| Crystal | Symmetry | Theory | Result | observed |
|---|---|---|---|---|
| Si₂H₅Cl₃ | P1̄, triclinic | r²SCAN+D4 | calculated density 1.52 g/cm3; formation energy ΔEcp relative to the most competing phases -2 meV atom⁻¹ | - |
| CsCuBr3 | Pm-3m | r2SCAN | calculated density 5.11 g/cm3; formation energy ΔEcp relative to the most competing phases 38 meV atom⁻¹; cohesion energy 2.79 eV/atom; DOS at the Fermi level 0.35 per eV per atom | - |
| calcium iridium platinum boride (Ca₂Ir₃Pt₃B₄) | P6/mmm, hexagonal | r2SCAN | calculated density 13.01 g/cm3; cohesion energy 6.22 eV/atom; DOS at the Fermi level 0.30 per eV per atom | - |
| AsHBr2 | Cmc21 | rev-vdW-DF2 | calculated density 3.98 g/cm3 | - |
| cesium lead iodide | P1̄, triclinic | r²SCAN+rVV10 | calculated density 4.92 g/cm3; cohesion energy 2.79 eV/atom | - |
| Ti-Ni-Ga compound Ti₂Ni₃Ga | P3̄m1, trigonal | r2SCAN | calculated density 7.37 g/cm3; formation energy ΔEcp relative to the most competing phases 17 meV atom⁻¹; cohesion energy 4.86 eV/atom; DOS at the Fermi level 0.43 per eV per atom | - |
| BiIrSe | P213 | r²SCAN+rVV10 | calculated density 12.64 g/cm3; formation energy ΔEcp relative to the most competing phases -79 meV atom⁻¹; cohesion energy 4.61 eV/atom | density 12.82 g/cm³ (pyrite type, 298 K, ordered, X-ray density) |
| Fe(CN)₂ | P3̄1m, trigonal | LDA | calculated density 3.08 g/cm3; DOS at the Fermi level 0.64 per eV per atom | Fe(CN)2 (amorphous): density 1.6 g/cm³ |
| CeNb3O9 | Pmmm | r2SCAN | calculated density 5.12 g/cm3; formation energy ΔEcp relative to the most competing phases 17 meV atom⁻¹; cohesion energy 6.86 eV/atom; DOS at the Fermi level 0.10 per eV per atom | - |
| thallium tungstate | P3̄m1, trigonal | r2SCAN | calculated density 7.79 g/cm3; formation energy ΔEcp relative to the most competing phases 10 meV atom⁻¹; cohesion energy 5.11 eV/atom | Tl2WO4 (hexagonal): density 7.854 g/cm³ |
| K2LiAlSb2 | P-4m2 | PBE | calculated density 3.30 g/cm3; cohesion energy 2.53 eV/atom | - |
| gadolinium yttrium scandium oxide (GdYSc₂O₆) | Pmc2₁, orthorhombic | PBE | calculated density 5.69 g/cm3; formation energy ΔEcp relative to the most competing phases 25 meV atom⁻¹; cohesion energy 7.00 eV/atom | - |
| Li13Cr5O18 | C2/c | r²SCAN+U | calculated density 3.57 g/cm3; formation energy ΔEcp relative to the most competing phases 50 meV atom⁻¹ | - |
| manganese(II) bromide | P1̄, triclinic | r²SCAN+rVV10 | calculated density 4.36 g/cm3; formation energy ΔEcp relative to the most competing phases 45 meV atom⁻¹; cohesion energy 3.32 eV/atom | MnBr2 (P-3m1): density 4.385 g/cm³ (298 K, specific gravity 25/4 C), cohesive energy 209.4 kcal/mol (experimental atomization energy per formula unit) |
| Ti₂PTe₂ | P3̄m1, trigonal | rev-vdW-DF2 | calculated density 5.77 g/cm3; formation energy ΔEcp relative to the most competing phases -16 meV atom⁻¹; DOS at the Fermi level 0.48 per eV per atom | - |
| cesium tin bromide (Cs₄Sn₃Br₁₂) | R3m, rhombohedral | r²SCAN+rVV10 | calculated density 4.39 g/cm3; formation energy ΔEcp relative to the most competing phases 13 meV atom⁻¹; cohesion energy 3.04 eV/atom | - |
| Zr-W-Re compound Zr₂WRe₃ | P6₃/mmc, hexagonal | PBE | calculated density 14.32 g/cm3; formation energy ΔEcp relative to the most competing phases 1 meV atom⁻¹; cohesion energy 7.69 eV/atom; DOS at the Fermi level 0.98 per eV per atom | - |
| Cs₂NbHO₃ | I4mm, tetragonal | r2SCAN | calculated density 5.24 g/cm3; formation energy ΔEcp relative to the most competing phases 36 meV atom⁻¹ | - |
| LiNiVF7 | C2 | PBE+U | calculated density 3.52 g/cm3 | - |
| spinel magnesium orthogermanate | - | r2SCAN | calculated density 4.39 g/cm3; formation energy ΔEcp relative to the most competing phases -20 meV atom⁻¹; cohesion energy 5.22 eV/atom | density 4.38 g/cm³ (spinel) |
| LaCdS2I | R-3m | r²SCAN+rVV10 | calculated density 4.54 g/cm3; cohesion energy 4.11 eV/atom | - |
| La2MnAlO6 | I4/m | PBE | calculated density 6.47 g/cm3; formation energy ΔEcp relative to the most competing phases 44 meV atom⁻¹; cohesion energy 6.35 eV/atom | - |
| Rh3Sn2 | P-6m2 | PBE | calculated density 9.89 g/cm3; formation energy ΔEcp relative to the most competing phases 114 meV atom⁻¹; cohesion energy 4.97 eV/atom; DOS at the Fermi level 0.94 per eV per atom | - |
| potassium nickel cobalt fluoride (KNiCoF₆) | P4₂/mmc, tetragonal | r²SCAN+U | calculated density 3.73 g/cm3; formation energy ΔEcp relative to the most competing phases 38 meV atom⁻¹ | - |